1. YCo5 in P6/mmm, (10-11) surface, ending in half a plane of Co over Co and YCo2: DFT (r2SCAN) surface energy 2.19 J/m2
2. MgNb₂S₄ in Pnnm, no. 58, (1 0 0) face, top layer 2 S, then MgNb₂: DFT (r2SCAN) surface energy 1.61 J/m2